{"compound": "cubic diamond (C)", "system": "point defect In(C), charge +1, spin 1, about C3v symmetry, nucleus: C with 4 C at 1.52 to 1.54 Å, 3.67 Å from the atom with the most spin, mean of 6 alike", "method": "DD-PBE0 on HSE06 geometries", "isotropic ¹³C hyperfine coupling a [MHz]": 2.61, "axial ¹³C hyperfine coupling b (A∥ = a + 2b) [MHz]": 0.98, "net spin on the atom (in its Voronoi cell) [electrons]": 0.012}